Task: estimate the DFT-PBEsol result for tungsten(VI) oxide (P4̄2₁m, tetragonal) (-1.6% uniaxial strain along [001]) (remark: doubtful).
Answer: me* 0.37 m_0
In experiments on unstrained WO3 (P21/c), the electron mass is 0.9 m_e (298 K, approximate value).

Task: estimate the DFT-r2SCAN result for Be5 Cd3 S4 Se4 (P3m1, trigonal) (at 8 GPa).
Answer: me* 0.33 m_0

Q: What does AM05 give for Al2Te3 (Imm2) (remark: doubtful)?
A: The me* is 0.29 m_0.

Task: estimate the r2SCAN+D4 result for hcp argon (P6₃/mmc, hexagonal).
Answer: me* 0.56 m_0
In the lab, Ar (solid, Fm-3m) shows an electron mass of 0.45 m_e (from Wannier series of methyl iodide impurity, impurity absorption spectra).

Task: estimate the DFT-PBEsol result for Al1 In2 N4 Y1 (C2/m, monoclinic).
Answer: me* 0.14 m_0

Q: What does mTASK give for C₁₀H₄Cl₂N₂S (P1̄, triclinic) (at 3 GPa) (remark: doubtful)?
A: The me* is 1.95 m_0.

Task: estimate the GLLB-SC result for S1 Se2 (P2₁, monoclinic) (-2.4% biaxial strain in the (001) plane) (remark: doubtful).
Answer: me* 0.62 m_0

Q: What does r2SCAN+rVV10 give for Al2 S5 Se1 Zn3 (R3, rhombohedral)?
A: The me* is 0.23 m_0.

Task: estimate the EV93 result for wurtzite GaP (P63mc).
Answer: me* 0.21 m_0
Measurements on GaP (zincblende, F-43m) find an electron mass of 0.35 m_e (X minimum).

Task: estimate the GLLB-SC result for ordered In₀.₇₅Ga₀.₂₅P (Amm2, orthorhombic).
Answer: me* 0.10 m_0

Task: estimate the DFT (LDA) result for Al6 S1 Se5 (P3m1, trigonal) (+3% biaxial strain in the (0001) plane, other dimensions held).
Answer: me* 0.50 m_0

Q: What does DFT (LDA) give for Sr3SnHf2O9 (P4/mmm) (at 1.5 GPa)?
A: The me* is 0.42 m_0.

Task: estimate the DFT-PBEsol result for Ca3 O8 P2 (Cmce, orthorhombic).
Answer: me* 0.79 m_0

Q: What does r2SCAN+D3(BJ) give for Bi1 K2 O4 Sb1 (C2, monoclinic)?
A: The me* is 0.61 m_0.

Task: estimate the DFT (LDA) result for argyrodite Li₆PO₅Cl.
Answer: me* 0.60 m_0

Q: What does N12 give for Cu2 Li1 S4 Sb1 (I4̄2m, tetragonal)?
A: The me* is 0.20 m_0.